Task: estimate the TASK on r2SCAN+rVV10 geometries result for 2H-MoTe$_{2}$ (space group P63/mmc) with P replacing 1% of the Te atoms (2.6×10²⁰ cm⁻³) (bulk layered compound, periodic impurities in the neutral charge state, lattice vectors from r2SCAN+rVV10 before doping, SOC off) (remark: not checked against measurements).
Answer: shift of the conduction band minimum on doping, referenced to the host atomic cores 0.015 eV, band-unfolding weight of the CBM state 98 %, P contribution to the conduction band minimum 0.1 % and minority-minus-majority spin splitting of the conduction band minimum (CBM) 0.010 eV

Q: What does TASK on r2SCAN geometries give for diamond:In (Fd-3m host, 3.12% In occupancy of the C sites, 5.5×10²¹ dopants per cm³) (non-SOC calculation, ordered array of neutral impurities, host at its undoped r2SCAN lattice constants) (remark: not checked against measurements; its carriers are neither clearly free nor bound)?
A: The shift of the conduction band minimum on doping, referenced to the host atomic cores is 0.207 eV, the band-unfolding weight of the CBM state is 73 % and the In contribution to the conduction band minimum is 5.2 %.